Simulation summary

r2SCAN meta-GGA predicts that indium phosphate [I4₁/amd, tetragonal] has a ΔE_f of -2.21 eV/atom.